DFT results

KInTe in P63/mmc / r²SCAN / V/N: 35 Å3/atom